Crystal	Case	Functional	Remark	0/-1 trap level above the valence band edge of amorphous In₃GaZn₂O₈ [eV]
nitrogen on the oxygen site near the interface of a-Al₂O₃ on a-In₃GaZn₂O₈	distance from interface 1 into the amorphous In₃GaZn₂O₈: 6.9 Å	HISS	one site in one model; a metastable level in HSE06; the same calculation in HSE06 missed its lab check	1.60